Simulation summary

r²SCAN predicts that MgZrRhPt [F-43m] has a wavelength of the reflectance dip of 620 nm and a reflectivity at the dip of 38 %. r²SCAN predicts that Sc8As3PS3 [R-3m] has a wavelength of the reflectance dip of 670 nm and a reflectivity at the dip of 25 %. r²SCAN+U gives BiFeSbO6 [P312] a wavelength of the reflectance dip of 700 nm and a reflectivity at the dip of 11 %. r²SCAN predicts that Ca4AgAu3 [Pmm2] has a wavelength of the reflectance dip of 520 nm and a reflectivity at the dip of 46 %. r²SCAN gives LaY2Ge4 [Immm] a wavelength of the reflectance dip of 530 nm and a reflectivity at the dip of 40 %. r²SCAN gives ScZr4As5 [Immm] a wavelength of the reflectance dip of 640 nm and a reflectivity at the dip of 35 %. r²SCAN gives HfNbCAs [P-6m2] a wavelength of the reflectance dip of 440 nm and a reflectivity at the dip of 41 %. r²SCAN predicts that Y8CN3S4 [R-3m] has a wavelength of the reflectance dip of 610 nm and a reflectivity at the dip of 11 %. r²SCAN gives Ta3Mo3N4 [P4mm] a wavelength of the reflectance dip of 410 nm and a reflectivity at the dip of 43 %. r²SCAN gives Fe2AlSi [P4/mmm] a wavelength of the reflectance dip of 440 nm and a reflectivity at the dip of 41 %. r²SCAN predicts that FeNiPt2 [P4/mmm] has a wavelength of the reflectance dip of 640 nm and a reflectivity at the dip of 63 %. r²SCAN gives SrCaSn3 [Cmcm] a wavelength of the reflectance dip of 560 nm and a reflectivity at the dip of 42 %. r²SCAN predicts that Bi5Rh2O12 [C2/m] has a wavelength of the reflectance dip of 650 nm and a reflectivity at the dip of 15 %. r²SCAN gives ErCu4Al8 [I4/mmm] a wavelength of the reflectance dip of 650 nm and a reflectivity at the dip of 63 %. r²SCAN gives SrNi2Pt [R-3m] a wavelength of the reflectance dip of 540 nm and a reflectivity at the dip of 48 %. r²SCAN gives La2PdGa12 [P4/nbm] a wavelength of the reflectance dip of 650 nm and a reflectivity at the dip of 57 %. r²SCAN gives BaLa2NbN4 [Cmcm] a wavelength of the reflectance dip of 720 nm and a reflectivity at the dip of 8 %. r²SCAN gives ZrZnSb2 [P4/mmm] a wavelength of the reflectance dip of 400 nm and a reflectivity at the dip of 49 %. r²SCAN gives CaCu2GaSi [Imm2] a wavelength of the reflectance dip of 630 nm and a reflectivity at the dip of 48 %. r²SCAN predicts that CuMnS2 [I-42d] has a wavelength of the reflectance dip of 700 nm and a reflectivity at the dip of 2 %. r²SCAN gives WFe4Al [F-43m] a wavelength of the reflectance dip of 600 nm and a reflectivity at the dip of 55 %. r²SCAN predicts that Hf4RhIr3 [I4/mmm] has a wavelength of the reflectance dip of 460 nm and a reflectivity at the dip of 34 %. r²SCAN predicts that TiFe3 [Cmcm] has a wavelength of the reflectance dip of 520 nm and a reflectivity at the dip of 51 %. r²SCAN gives TiNi3Al2 [P4/mmm] a wavelength of the reflectance dip of 630 nm and a reflectivity at the dip of 36 %.